First-principles data

Al2Ag2SSe3 (C2) by OFR2 → hole mass (harmonic mean over directions) 0.518 m_e